{"formula": "VAu2N", "sg": "No. 12", "xc": "r²SCAN", "largest atomic moment [μB]": 1.16, "magnetisation [T]": 0.00, "size of the spin polarisation at Fermi level [%]": 0.00, "lead of parallel spins over the best other order [meV per magnetic atom]": -138}
{"formula": "AuRuF7", "sg": "No. 19", "xc": "r2SCAN+rVV10", "largest atomic moment [μB]": 1.53, "magnetisation [T]": 0.00, "lead of parallel spins over the best other order [meV per magnetic atom]": -20}
{"formula": "LiSr6Ca4Cr6O26", "sg": "No. 147", "xc": "r²SCAN", "remark": "the magnetic order is undecided", "largest atomic moment [μB]": 0.64, "magnetisation [T]": 0.09, "size of the spin polarisation at Fermi level [%]": 100, "lead of parallel spins over the best other order [meV per magnetic atom]": 1}
{"formula": "Cu2CoScO5", "sg": "No. 9", "xc": "r2SCAN+U", "largest atomic moment [μB]": 2.55, "magnetisation [T]": 0.00, "lead of parallel spins over the best other order [meV per magnetic atom]": -38}
{"formula": "Fe3Zn", "sg": "No. 225", "xc": "r²SCAN", "largest atomic moment [μB]": 2.89, "magnetisation [T]": 1.90, "size of the spin polarisation at Fermi level [%]": 18, "lead of parallel spins over the best other order [meV per magnetic atom]": 124}
{"formula": "Zr2TiBi", "sg": "No. 140", "xc": "r²SCAN", "largest atomic moment [μB]": 0.92, "magnetisation [T]": 0.00, "size of the spin polarisation at Fermi level [%]": 0.00, "lead of parallel spins over the best other order [meV per magnetic atom]": -8}
{"formula": "CoMnO2(BO3)", "sg": "No. 14", "xc": "r2SCAN+U", "largest atomic moment [μB]": 2.51, "magnetisation [T]": 0.00, "lead of parallel spins over the best other order [meV per magnetic atom]": -15}
{"formula": "Tl2Fe2Cl7", "sg": "Imma", "xc": "r2SCAN+U+rVV10", "largest atomic moment [μB]": 4.02, "magnetisation [T]": 0.04, "lead of parallel spins over the best other order [meV per magnetic atom]": -63}
{"formula": "SrCa4Si2", "sg": "No. 8", "xc": "r²SCAN", "remark": "the magnetic order is undecided", "largest atomic moment [μB]": 0.06, "magnetisation [T]": 0.01, "size of the spin polarisation at Fermi level [%]": 14}
{"formula": "MnSi2Bi", "sg": "C2/m", "xc": "r2SCAN+rVV10", "largest atomic moment [μB]": 1.60, "magnetisation [T]": 0.00, "size of the spin polarisation at Fermi level [%]": 0.00}
{"formula": "CuFe5N4", "sg": "No. 1", "xc": "r²SCAN", "largest atomic moment [μB]": 3.06, "magnetisation [T]": 0.00, "lead of parallel spins over the best other order [meV per magnetic atom]": -206}
{"formula": "Fe7Pd4Ga", "sg": "No. 164", "xc": "r²SCAN", "largest atomic moment [μB]": 3.21, "magnetisation [T]": 0.00, "size of the spin polarisation at Fermi level [%]": 0.00, "lead of parallel spins over the best other order [meV per magnetic atom]": -5}
{"formula": "CaCuO2", "sg": "No. 65", "xc": "r2SCAN+U", "largest atomic moment [μB]": 0.58, "magnetisation [T]": 0.00, "lead of parallel spins over the best other order [meV per magnetic atom]": -122, "experiment": "CaCuO2 (P4/mmm): ordered moment = 0.51 μB (for Cu)"}
{"formula": "CoCu", "sg": "No. 164", "xc": "GGA-PBEsol", "remark": "the magnetic order is undecided", "largest atomic moment [μB]": 1.68, "magnetisation [T]": 0.00, "size of the spin polarisation at Fermi level [%]": 0.00, "lead of parallel spins over the best other order [meV per magnetic atom]": -2}
{"formula": "Ca3Co2O5", "sg": "No. 12", "xc": "r2SCAN+U", "largest atomic moment [μB]": 2.64, "magnetisation [T]": 0.00, "lead of parallel spins over the best other order [meV per magnetic atom]": -8}
{"formula": "Ag4WTe4", "sg": "No. 1", "xc": "r2SCAN+rVV10", "largest atomic moment [μB]": 0.42, "magnetisation [T]": 0.00, "size of the spin polarisation at Fermi level [%]": 5}
{"formula": "CuAuVO5", "sg": "No. 12", "xc": "r2SCAN+U", "largest atomic moment [μB]": 0.67, "magnetisation [T]": 0.00, "lead of parallel spins over the best other order [meV per magnetic atom]": -4.8}
{"formula": "Mn2AlGe2", "sg": "No. 65", "xc": "r²SCAN", "largest atomic moment [μB]": 3.95, "magnetisation [T]": 0.00, "size of the spin polarisation at Fermi level [%]": 0.00, "lead of parallel spins over the best other order [meV per magnetic atom]": -72}
{"formula": "GdCu3O3", "sg": "No. 13", "xc": "r²SCAN", "largest atomic moment [μB]": 6.84, "lead of parallel spins over the best other order [meV per magnetic atom]": -5}
{"formula": "NiMnSc2O6", "sg": "No. 146", "xc": "r2SCAN+U", "remark": "the magnetic order is undecided", "largest atomic moment [μB]": 2.57, "magnetisation [T]": 0.11, "lead of parallel spins over the best other order [meV per magnetic atom]": -5}
{"formula": "Mg2CoSe3", "sg": "P4/nmm", "xc": "r2SCAN+rVV10", "largest atomic moment [μB]": 1.73, "magnetisation [T]": 0.00, "size of the spin polarisation at Fermi level [%]": 0.00, "lead of parallel spins over the best other order [meV per magnetic atom]": -86}
{"formula": "LiTiO2", "sg": "No. 26", "xc": "r²SCAN", "largest atomic moment [μB]": 0.65, "magnetisation [T]": 0.16, "size of the spin polarisation at Fermi level [%]": 52, "lead of parallel spins over the best other order [meV per magnetic atom]": -22}
{"formula": "Na3FeSc2Ir2O9", "sg": "No. 187", "xc": "r²SCAN", "largest atomic moment [μB]": 3.60, "magnetisation [T]": 0.00, "lead of parallel spins over the best other order [meV per magnetic atom]": -328.4}
{"formula": "MnNi6Be3Si2", "sg": "No. 123", "xc": "r²SCAN", "largest atomic moment [μB]": 3.72, "magnetisation [T]": 0.00, "size of the spin polarisation at Fermi level [%]": 0.00, "lead of parallel spins over the best other order [meV per magnetic atom]": -52}